First-principles data

Task: estimate the r2SCAN+rVV10 result for C2H10N2Nd2O16S4 (P-1, triclinic).
Answer: mh* (16° from a) 6.7 m₀, mh* (16° from c*) 23 m₀ and effective hole mass at 7 degrees from the direction perpendicular to the a–c plane 38 m₀

Task: estimate the r2SCAN with spin–orbit coupling result for C16H14IN5 (P21).
Answer: r²SCAN energy gap with spin-orbit interaction 3.74 eV

Task: estimate the DFT-r2SCAN result for RbGaAs2O7 (P-1, triclinic).
Answer: average Bader volume per Rb atom 25.9 Å3, average Bader volume per Ga atom 6.8 Å3, average Bader volume per As atom 7.8 Å3 and average Bader volume per O atom 15.6 Å3

Task: estimate the DFT-HSE06 result for C18H16CoN6O2S2 (P-1).
Answer: calculated band gap 3.01 eV

Q: What does DFT-r2SCAN give for K3SmGa3B12S12I (P6_322, hexagonal)?
A: The E_form is -0.94 eV per atom.

Q: What does DFT-r2SCAN give for AgBi2NbO6 (P2_1/c, monoclinic)?
A: The band gap pressure coefficient is -19.6 meV/GPa, the calculated ∂Eg/∂(ln V) is 1.30 eV, the calculated volume deformation potential of the minimum direct band gap is 1.65 eV and the K is 66.2 GPa.

Q: What does DFT-r2SCAN give for Zr10Ga3Sb3 (P-62m, hexagonal)?
A: The G-modulus is 64.0 GPa, the Young modulus is 162 GPa, the Poisson coefficient is 0.27, the calculated density is 7.21 g/cm3, the K is 116 GPa and the AU is 0.17.

Task: estimate the DFT-r2SCAN result for SrRh6Sn3Si (P-6m2, hexagonal).
Answer: silicon electric field gradient (Vzz) 0.99 ×10²¹ V/m² and EFG asymmetry parameter η at the Si site 0.00